First-principles data

We ran r2SCAN meta-GGA on Ho5Ir3 in P4/ncc and found that its states at Fermi level with spin-orbit coupling is 0.59 per eV per atom.
When BaCuSb in P6$_3$/mmc, hexagonal is calculated with r2SCAN+rVV10, the states at Fermi level with spin-orbit coupling is 0.07 per eV per atom.
We ran r2SCAN meta-GGA on CoPt$_3$ in P6$_3$/mmc, hexagonal and found that its states at Fermi level with spin-orbit coupling is 1.10 per eV per atom and its cohesive energy with spin-orbit coupling is 5.06 eV/atom.
We ran r2SCAN meta-GGA on ScAm$_6$O$_{12}$ in R$\bar{3}$, rhombohedral and found that its states at Fermi level with spin-orbit coupling is 0.64 per eV per atom.
We ran r2SCAN meta-GGA on Mg3Ag3Sn in P63/m and found that its states at Fermi level with spin-orbit coupling is 0.29 per eV per atom.
We ran r2SCAN meta-GGA on Ta$_2$MnCo in Fm$\bar{3}$m, cubic and found that its states at Fermi level with spin-orbit coupling is 0.32 per eV per atom and its cohesive energy with spin-orbit coupling is 5.88 eV/atom.
We ran r2SCAN meta-GGA on B2 PuRu and found that its states at Fermi level with spin-orbit coupling is 1.61 per eV per atom.
We ran r2SCAN meta-GGA on Zr$_2$IrGa$_3$ in Cm, monoclinic and found that its states at Fermi level with spin-orbit coupling is 0.53 per eV per atom.
When TiTa$_2$Nb$_2$B$_6$ in Cmmm, orthorhombic is calculated with r2SCAN meta-GGA, the states at Fermi level with spin-orbit coupling is 0.20 per eV per atom and the cohesive energy with spin-orbit coupling is 7.24 eV/atom.
When TaNb2Rh in P42/mmc is calculated with r2SCAN meta-GGA, the states at Fermi level with spin-orbit coupling is 0.50 per eV per atom and the cohesive energy with spin-orbit coupling is 6.70 eV/atom.
When Ti$_5$WAl$_2$ in I4/mmm, tetragonal is calculated with r2SCAN meta-GGA, the states at Fermi level with spin-orbit coupling is 0.47 per eV per atom and the cohesive energy with spin-orbit coupling is 5.01 eV/atom.
We ran r2SCAN meta-GGA on HfOsAs in P-62m and found that its states at Fermi level with spin-orbit coupling is 0.54 per eV per atom.
When BaAu$_{11}$Sn in C2/m, monoclinic is calculated with r2SCAN meta-GGA, the states at Fermi level with spin-orbit coupling is 0.26 per eV per atom.
We ran r2SCAN meta-GGA on La$_2$IrPdP$_2$ in P$\bar{6}$m2, hexagonal and found that its states at Fermi level with spin-orbit coupling is 0.38 per eV per atom.
We ran r2SCAN meta-GGA on Ni$_3$GaSn$_5$ in C2/m, monoclinic and found that its states at Fermi level with spin-orbit coupling is 0.28 per eV per atom.
We ran r2SCAN meta-GGA on Au$_3$AlSn in C2/m, monoclinic and found that its states at Fermi level with spin-orbit coupling is 0.36 per eV per atom.
When La$_6$SnSb in P4/mmm, tetragonal is calculated with r2SCAN meta-GGA, the states at Fermi level with spin-orbit coupling is 1.28 per eV per atom.
We ran r2SCAN+rVV10 on Ba$_2$AuZrTe$_5$ in Cmc2$_1$, orthorhombic and found that its states at Fermi level with spin-orbit coupling is 0.35 per eV per atom.
When W2C (hexagonal) is measured, the cohesive energy is 8.44 eV per atom (atomization energy from thermochemical data at 298 K). We ran r2SCAN meta-GGA on tungsten semicarbide in Pbcn, orthorhombic and found that its states at Fermi level with spin-orbit coupling is 0.44 per eV per atom and its cohesive energy with spin-orbit coupling is 7.59 eV/atom.
We ran r2SCAN+U+rVV10 on MoICl$_3$ in Cc, monoclinic and found that its states at Fermi level with spin-orbit coupling is 0.15 per eV per atom.
We ran r2SCAN meta-GGA on Th$_3$B$_2$C$_3$ in P2/m, monoclinic and found that its states at Fermi level with spin-orbit coupling is 0.27 per eV per atom.
When Ba$_2$Pt$_5$Cu$_5$ in Pmmm, orthorhombic is calculated with r2SCAN meta-GGA, the states at Fermi level with spin-orbit coupling is 0.32 per eV per atom.
We ran r2SCAN+rVV10 on CaLa2Bi2 in P4/mbm and found that its states at Fermi level with spin-orbit coupling is 0.29 per eV per atom.
When HfCo$_5$ in F$\bar{4}$3m, cubic is calculated with r2SCAN meta-GGA, the states at Fermi level with spin-orbit coupling is 0.99 per eV per atom and the cohesive energy with spin-orbit coupling is 4.99 eV/atom.
We ran r2SCAN meta-GGA on Y$_2$Sc$_2$BiP in I4mm, tetragonal and found that its states at Fermi level with spin-orbit coupling is 0.58 per eV per atom.
When RuPt$_5$ in C2/m, monoclinic is calculated with r2SCAN meta-GGA, the states at Fermi level with spin-orbit coupling is 1.38 per eV per atom and the cohesive energy with spin-orbit coupling is 5.29 eV/atom.
When La$_9$Sn$_3$N$_2$ in P$\bar{3}$m1, trigonal is calculated with r2SCAN meta-GGA, the states at Fermi level with spin-orbit coupling is 0.80 per eV per atom.
When AgNi$_2$IrO$_6$ in R3, rhombohedral is calculated with r2SCAN+U, the states at Fermi level with spin-orbit coupling is 0.42 per eV per atom.
We ran r2SCAN meta-GGA on Ti$_3$Ta$_2$Al$_2$ in R$\bar{3}$m, rhombohedral and found that its states at Fermi level with spin-orbit coupling is 0.86 per eV per atom and its cohesive energy with spin-orbit coupling is 5.40 eV/atom.
We ran r2SCAN meta-GGA on WMo4Rh5 in P4/mmm and found that its states at Fermi level with spin-orbit coupling is 0.48 per eV per atom.
When Sc5BTe4 in I4/m is calculated with r2SCAN meta-GGA, the states at Fermi level with spin-orbit coupling is 0.34 per eV per atom.
We ran r2SCAN meta-GGA on HfMn3Pt12 in P4/mmm and found that its states at Fermi level with spin-orbit coupling is 0.69 per eV per atom and its cohesive energy with spin-orbit coupling is 5.49 eV/atom.